Task: estimate the HSE06 result for a substitutional fluorine impurity at the sulfur site in K2MoO3S (P-1, no. 2) (1 in 4).
Answer: energy of substitution -1.6 eV

Task: estimate the r²SCAN result for a substitutional arsenic impurity at the phosphorus site in Cd3PCl3 (Pm, no. 6) (1 in 4).
Answer: energy of substitution 0.0 eV